monoclinic Fe2Ir4Cu3 in C2/m was studied in PBEsol, where its mean distance from the Cu site to its 12 nearest neighbours equals 2.613 Å.

monoclinic Pd4Cu5 in C2/m was studied in r²SCAN, where its mean distance from the Cu site to its 12 nearest neighbours equals 2.649 Å.

Within r²SCAN, monoclinic Cu3Ag6In2 in C2/m is found to have a mean distance from the Cu site to its 12 nearest neighbours of 2.851 Å.

Cu2Pd5 in C2/m was studied in r²SCAN, where its mean distance from the Cu site to its 12 nearest neighbours equals 2.697 Å.

Within PBEsol, monoclinic Pd2Cu3In2 in C2/m is found to have a mean distance from the Cu site to its 12 nearest neighbours of 2.758 Å.

monoclinic IrCu3 in C2/m was studied in r²SCAN, where its mean distance from the Cu site to its 12 nearest neighbours equals 2.596 Å.